Simulation summary

Y2GaAl4Si (Amm2) (+1.5% biaxial strain in the (001) plane) was studied in r2SCAN meta-GGA (remark: doubtful), where its energy difference ΔE with respect to the unstrained lattice equals 2.608 meV per atom.

Within DFT-LDA, orthorhombic Mg$_{3}$O$_{4}$Zn (No. 47) (ε$_{biax}$ = +1% in the (100) plane) is found to have an energy difference ΔE with respect to the unstrained lattice of 2.212 meV per atom and a direction-averaged in-plane stress σ$_{ip}$ (positive for tension) of 3.834 GPa.

tetragonal B$_{2}$Fe$_{5}$Si (No. 140) (+2.4% strain applied along the [100] axis) was studied in MACE-MPA-0 (machine-learned potential), where its energy difference ΔE with respect to the unstrained lattice equals 3.896 meV per atom and its longitudinal stress in uniaxial tension (+) or compression (−) equals 5.333 GPa.

monoclinic Fe$_{6}$Mn (No. 12) (+2% strain applied along the [010] axis) was studied in MACE-MPA-0 (machine-learned potential) (remark: not the ground state), where its energy difference ΔE with respect to the unstrained lattice equals 1.588 meV per atom and its longitudinal stress in uniaxial tension (+) or compression (−) equals 2.175 GPa.